Task: estimate the RPBE against the same mixture result for Li₂PbBi (Fm3̄m, No. 225) (compare: mixture).
Answer: RPBE energy relative to the mixture of competing phases 24 meV/atom

Q: What does HSE give for KAu₂P (P4/nmm, No. 129)?
A: The calculated smallest direct band-gap energy Eg,dir is 0.62 eV.

Task: estimate the r²SCAN+rVV10 result for KAsTe2 (R-3m).
Answer: density 4.83 g/cm^3, E_hull (compound itself excluded from the hull) 68 meV/atom and cohesive energy per atom 2.72 eV atom⁻¹

Task: estimate the r²SCAN+rVV10 result for Sr₃ScSbSe₃ (P4/mmm, No. 123).
Answer: density 4.76 g/cm^3 and cohesive energy per atom 4.60 eV atom⁻¹